Q: What does MACE-MPA-0 (machine-learned potential) give for Al$_3$AgNi (space group P3m1, no. 156)?
A: The atomic volume is 15.7 Å³/atom.